First-principles data

We ran r²SCAN on interstitial H at the (211) twin boundary in θ-CuAl2 (most stable interstitial site, one solute atom per 0.74 nm²) (remark: not checked against measurements) and found that its segregation energy from an interstitial site in bulk CuAl2 (negative if bound) is -0.12 eV.